Computed values

We ran r²SCAN on AuGa₂RhSr in P4/nmm and found that its V_zz at the Au nucleus is -5.74 ×10²¹ V/m², its EFG asymmetry parameter η at the Au site is 0.00, its magnitude of C_Q(Au) is 76.0 MHz and its position of the highest-frequency peak in the gold NQR spectrum is 38.0 MHz. When NiAs-type IrSn is calculated with r²SCAN, the V_zz at the Ir nucleus is -33.8 ×10²¹ V/m², the EFG asymmetry parameter η at the Ir site is 0.00, the magnitude of C_Q(Ir) is 666 MHz and the position of the highest-frequency peak in the iridium NQR spectrum is 333 MHz. When AlAu₂Zr₃ in P4/mmm is calculated with r²SCAN, the V_zz at the Au nucleus is -17.4 ×10²¹ V/m², the EFG asymmetry parameter η at the Au site is 0.00, the magnitude of C_Q(Au) is 230 MHz and the position of the highest-frequency peak in the gold NQR spectrum is 115 MHz. When Ir₆O₁₈Sr₅ in Im3̄ is calculated with r²SCAN, the V_zz at the Ir nucleus is -27.6 ×10²¹ V/m², the EFG asymmetry parameter η at the Ir site is 0.01, the magnitude of C_Q(Ir) is 545 MHz and the position of the highest-frequency peak in the iridium NQR spectrum is 273 MHz.